FePtNi6 in P4/mmm (+3.38% shear, axes [100] and [001]) was studied in EAM (force field), where its energy difference ΔE with respect to the unstrained lattice equals 4.649 meV per atom and its shear stress σ_s equals 3.938 GPa.
wurtzite aluminum nitride in P63mc ((0001) biaxial strain, ε_∥ = +1.5%, ε_⊥ = 0) was studied in PET-MAD-S 1.6 (machine-learned potential), where its energy difference ΔE with respect to the unstrained lattice equals 7.130 meV per atom and its average in-plane stress (tensile positive) equals 7.010 GPa.
γ′-tetracobalt nitride (+2.25% shear, axes [001] and [110]) was studied in MACE-MPA-0 (machine-learned potential), where its energy difference ΔE with respect to the unstrained lattice equals 1.533 meV per atom and its shear stress σ_s equals 2.174 GPa.
Within MACE-MPA-0 (machine-learned potential), HfTiGe2 in Pmma (+1.5% (001) biaxial strain) (remark: doubtful) is found to have an energy difference ΔE with respect to the unstrained lattice of 6.268 meV per atom and an average in-plane stress (tensile positive) of 3.601 GPa.
ZrHfO4 in P-4m2 (+2% biaxial strain in the (001) plane, other dimensions held) was studied in PET-OMat-S (machine-learned potential), where its energy difference ΔE with respect to the unstrained lattice equals 15.68 meV per atom and its average in-plane stress (tensile positive) equals 10.49 GPa.
Mn2Fe3Pt4Ni3 in Amm2 (uniaxial [001] strain of +3%) was studied in MACE-MPA-0 (machine-learned potential), where its energy difference ΔE with respect to the unstrained lattice equals 7.731 meV per atom and its axial stress under uniaxial loading (tensile positive) equals 5.800 GPa.
Within MACE-MPA-0 (machine-learned potential), YGa3O6 in R3 ((0001) biaxial strain, ε_∥ = -3%, ε_⊥ = 0) is found to have an energy difference ΔE with respect to the unstrained lattice of 29.20 meV per atom and an average in-plane stress (tensile positive) of -15.03 GPa.
Hf2SSe3 in P3m1 (+2% (0001) biaxial strain) was studied in r2SCAN+rVV10, where its energy difference ΔE with respect to the unstrained lattice equals 8.946 meV per atom and its average in-plane stress (tensile positive) equals 2.914 GPa.
Within EAM (force field), Fe2Pt3Ni3 in P-4m2 ((001) biaxial strain, ε_∥ = -3%, ε_⊥ = 0) is found to have an energy difference ΔE with respect to the unstrained lattice of 30.08 meV per atom and an average in-plane stress (tensile positive) of -14.12 GPa.
Within PET-MAD-S 1.6 (machine-learned potential), GaAlP2 in P3m1 (+0.8% uniaxial strain along [0001]) is found to have an energy difference ΔE with respect to the unstrained lattice of 0.644 meV per atom and an axial stress under uniaxial loading (tensile positive) of 1.293 GPa.
Within PET-MAD-S 1.6+D3(BJ) (machine-learned potential), Ga2TeSe in P63mc (+3% biaxial strain in the (0001) plane) is found to have an energy difference ΔE with respect to the unstrained lattice of 14.15 meV per atom and an average in-plane stress (tensile positive) of 2.658 GPa.
Within GFN1-xTB (tight binding), wurtzite GaN in P63mc (-0.5% uniaxial strain along [11-20]) is found to have an energy difference ΔE with respect to the unstrained lattice of 0.148 meV per atom and an axial stress under uniaxial loading (tensile positive) of -0.732 GPa.
Within SevenNet-l3i5 (machine-learned potential), NaLiTiCoO4 in Cm (+3% shear strain between [001] and [010]) is found to have an energy difference ΔE with respect to the unstrained lattice of 1.168 meV per atom and a shear stress σ_s of 1.319 GPa.
PbGeSSe in Pmc21 (-1% (010) biaxial strain) was studied in PBEsol, where its energy difference ΔE with respect to the unstrained lattice equals 1.166 meV per atom and its average in-plane stress (tensile positive) equals -0.738 GPa.
MgCdS2 in P3m1 (uniaxial [11-20] strain of +4.5%, laterally clamped) was studied in PET-OMat-S (machine-learned potential), where its energy difference ΔE with respect to the unstrained lattice equals 11.95 meV per atom and its axial stress under uniaxial loading (tensile positive) equals 3.356 GPa.
HfTaPd2Si4 in Pm (-1% biaxial strain in the (100) plane) was studied in PET-OMat-S (machine-learned potential), where its energy difference ΔE with respect to the unstrained lattice equals 1.887 meV per atom and its average in-plane stress (tensile positive) equals -2.033 GPa.
K2PtSeS in Pmmm (-0.8% (001) biaxial strain) was studied in PET-OMat-S (machine-learned potential), where its energy difference ΔE with respect to the unstrained lattice equals 1.004 meV per atom and its average in-plane stress (tensile positive) equals -0.764 GPa.
LiPt7 in Fm-3m (uniaxial [110] strain of +1.6%) was studied in GFN1-xTB (tight binding), where its energy difference ΔE with respect to the unstrained lattice equals 1.404 meV per atom and its axial stress under uniaxial loading (tensile positive) equals 1.280 GPa.
CdMn4S5 in R-3m (+0.75% (0001) biaxial strain) was studied in MACE-MPA-0 (machine-learned potential), where its energy difference ΔE with respect to the unstrained lattice equals 0.497 meV per atom and its average in-plane stress (tensile positive) equals 0.596 GPa.
Within PET-OMAD-S (machine-learned potential), TiNbRu4IrAl3 in Amm2 (-1.5% (100) biaxial strain) is found to have an energy difference ΔE with respect to the unstrained lattice of 7.307 meV per atom and an average in-plane stress (tensile positive) of -5.683 GPa.
CoNi3Si8 in R-3m (uniaxial [100] strain of +1%) was studied in GFN1-xTB (tight binding), where its energy difference ΔE with respect to the unstrained lattice equals 0.268 meV per atom and its axial stress under uniaxial loading (tensile positive) equals 0.552 GPa.
Al2PAs in P3m1 (+2.4% shear strain between [1-100] and [0001]) was studied in MACE-MPA-0 (machine-learned potential), where its energy difference ΔE with respect to the unstrained lattice equals 1.205 meV per atom and its shear stress σ_s equals 0.727 GPa.
Within PET-OMat-S (machine-learned potential), Li2Ag4ZnPb in R-3m (-1.2% biaxial strain in the (0001) plane) is found to have an energy difference ΔE with respect to the unstrained lattice of 1.706 meV per atom and an average in-plane stress (tensile positive) of -1.274 GPa.
LaAlO3 in Imma (+3.6% biaxial strain in the (001) plane) was studied in PBE, where its energy difference ΔE with respect to the unstrained lattice equals 31.75 meV per atom and its average in-plane stress (tensile positive) equals 11.83 GPa.